First-principles data

formula & symmetry & system & theory & result \\
\hline
CrGaBr$_2$F & #123 & spin-paired calculation & LDA & electronic density of states near the Fermi level (within about 0.4 eV) 1.391 states/eV per atom \\
Al$_2$Ga$_3$N$_3$As$_2$ & #5 & ε$_{biax}$ = -1.5% in the (001) plane & PBEsol & CBM effective mass 0.31 m₀ \\